Simulation summary

Al₃AsTe₃ (Cm) by r2SCAN+rVV10 => second-order elastic constant C11 93.9 GPa, second-order elastic constant C12 13.6 GPa, second-order elastic constant C13 23.6 GPa, second-order elastic constant C22 94.2 GPa, second-order elastic constant C23 26.4 GPa, second-order elastic constant C33 79.2 GPa
BaPtSn₂ (Cmcm) by DFT-r2SCAN => second-order elastic constant C44 17.1 GPa, second-order elastic constant C55 49.3 GPa, second-order elastic constant C66 9.8 GPa
Sc(O₂)(PO₄) (P2₁/c) by DFT-r2SCAN => second-order elastic constant C46 1.9 GPa
CdBeTe₂ (Pmn2₁) by r2SCAN+rVV10 => second-order elastic constant C11 78.3 GPa, second-order elastic constant C12 22.4 GPa, second-order elastic constant C13 35.2 GPa, second-order elastic constant C22 95.5 GPa, second-order elastic constant C23 42.4 GPa, second-order elastic constant C33 71.9 GPa